Computed values

| formula | space group | theory | result | observed |
|---|---|---|---|---|
| ordered KSbSe1.5S0.5 | P1 | r²SCAN+rVV10 | elastic constant (C11) 36.5 GPa; elastic constant (C12) 6.3 GPa; elastic constant (C13) 9.6 GPa; elastic constant (C22) 35.7 GPa; elastic constant (C23) 9.5 GPa; elastic constant (C33) 62.4 GPa | - |
| AgBSe2 | C2/m | r²SCAN+rVV10 | volume 24.1 Å³/atom | - |
| Ga3PdCa2 | Fmmm | DFT-r2SCAN | colour CIELAB (L*) 79; colour CIELAB (a*) -2; colour CIELAB (b*) 2; colour CIELAB (C*) 3 | - |
| Ba6PtRu2O12Cl2 | P-3m1 | DFT-r2SCAN | shear modulus 23.9 GPa; Young's modulus 63.1 GPa; Poisson ratio 0.32; density 5.54 g/cm³; hydrostatic bulk modulus 59.3 GPa; universal anisotropy index 1.5 | - |
| BaCu2P2O8 | P-1 | DFT-r2SCAN | shear modulus 38.3 GPa; Young's modulus 96.3 GPa; Poisson ratio 0.26; density 4.68 g/cm³; hydrostatic bulk modulus 55.2 GPa; universal anisotropy index 1.5 | - |
| PdGaAl | I4mm | DFT-r2SCAN | permittivity at 633 nm (ε1) -0.60; permittivity at 633 nm (ε2) 19 | - |
| Mg2Rh5SiP2 | P4/mbm | DFT-r2SCAN | energy of formation -0.73 eV/atom | - |
| AlCo2B2 | Cmmm | DFT-r2SCAN | shear modulus 118 GPa; Young's modulus 303 GPa; Poisson ratio 0.28; density 6.25 g/cm³; hydrostatic bulk modulus 227 GPa; universal anisotropy index 0.30 | - |
| Sr3PtGa3 | C2/m | DFT-r2SCAN | states at the Fermi level 0.48 per eV per atom | - |
| aluminum chloride | C2/m | r²SCAN+rVV10 shifted to the HSE06 gap | refractive index at 589 nm (perpendicular to the ab plane) 1.78; refractive index at 589 nm (along a) 1.81; refractive index at 589 nm (along b) 1.81 | refractive index 1.56 (at 589 nm) |
| Ga2CdBr2Cl6 | P-3 | r²SCAN+rVV10 | band centre from the valence band top (filled shells, Br 4p) -1.36 eV; electrons per atom (filled shells, Cl 3p) 5.5; band centre from the valence band top (filled shells, Cl 3p) -2.90 eV | - |
| Tutton salt Cs2Mn(SO4)2·6H2O | - | r²SCAN+U | elastic constant (C44) 8.4 GPa; elastic constant (C55) 12.5 GPa; elastic constant (C66) 5.1 GPa; elastic constant (C15) -5.9 GPa; elastic constant (C25) 0.4 GPa; elastic constant (C35) -4.1 GPa | - |
| InZn2Pd4Zr | P4/mmm | DFT-r2SCAN | mean interband ε2 from 800 to 2500 nm 24 | - |
| Mo6TmSe8 Chevrel phase | - | DFT-r2SCAN | resistivity times mean free path along worst axis 105 ×10⁻¹⁶ Ω m² | - |
| MnCuAu2 | Pmmn | DFT-r2SCAN | net moment 1.09 μB/atom | - |
| LaHfO2N | I212121 | DFT-r2SCAN | volume 13.9 Å³/atom | - |